{"compound": "gaseous BiCl2", "system": "name: bismuth dichloride", "method": "binary-encounter-Bethe (BEB) theory on Hartree-Fock orbitals with an ωB97M-V threshold", "remark": "not checked against measurements", "maximum of the total ionization cross section σ_ion(E) for electron collisions [Å²]": 10.9, "electron energy at the ionization cross section maximum [eV]": 62}